{"formula": "(11-20) face of 4H-SiC, initially bare, after uptake of 14.9 F per square nanometre", "case": "reaction 1/2 F2(g) → F(surface), surface area of 1.07 nm² per cell", "xc": "HSE06//r²SCAN+rVV10", "remark": "r2SCAN+rVV10 missed its lab check on metals; a rebuilt layer, which a real surface needn't reach", "mean differential reaction energy over the range from zero to this coverage [eV]": -4.28, "mean differential reaction energy over the coverage step from 11.2 per nm² to this coverage [eV]": -3.77}
{"formula": "orthorhombic HfO2 (hafnium oxide)", "sg": "Pca21", "case": "lanthanum dopant on a hafnium site, charge +2, spin 3/2, about C1 symmetry, nucleus: O with 3 Hf at 2.08 to 2.30 Å and 1 O at 2.26 Å, 2.79 Å from the atom with the most spin", "xc": "r²SCAN on HSE06 geometries", "remark": "a lower, rearranged state exists; the ground state is unsure; the defect's images may have set the spin's place; the electron may be partly the host's own; in a test radical the isotropic part was over 25% off the all-electron value", "isotropic ¹⁷O hyperfine constant A_iso [MHz]": -24.5, "anisotropic ¹⁷O hyperfine coupling constant b (A∥ = a + 2b) [MHz]": -24.7}